formula & case & method & result \\
\hline
the gas-phase reaction In(NMe2)3 → In(NMe2)2 + NMe2 & - & PBE0-D3(BJ) & reactant In-N distance to the leaving group 2.021 Å; total WMBO to the leaving ligand 0.87; relaxed bond stiffness (inverse compliance) of the bond being cleaved 252 N/m; sum of Bader atomic charges over the leaving ligand in the reactant -0.54 e; electronic dissociation energy to unrelaxed fragments 234 kJ mol⁻¹ \\
gas-phase reaction In(triaz) → In + triaz & triaz: 1,3-diisopropyltriazenido & PBE0-D3(BJ) & reactant In-N distance to the leaving group 2.354 Å; total WMBO to the leaving ligand 0.95; sum of Bader atomic charges over the leaving ligand in the reactant -0.66 e; electronic dissociation energy to unrelaxed fragments 336 kJ mol⁻¹ \\